{"compound": "In(CH3)3/Rh(111) (clean surface)", "system": "coverage 1.01 per nm², reacted: split into InCH3 (on Rh) and 2 × CH3 (on Rh), 2 In-C bonds opened", "method": "vdW-DF2", "shortest bond length between an In atom of the adsorbate and an Rh atom of the surface [Å]": 2.76}